## SiMe2Cl2 adsorbed on bare W(110), associative (non-dissociative) adsorption at 0.88 nm⁻²
r2SCAN+rVV10 results
remark: this method missed its lab check; at best metastable, as a reacted form is lower in r2SCAN+rVV10
E_ads (negative for stable adsorption): -0.84 eV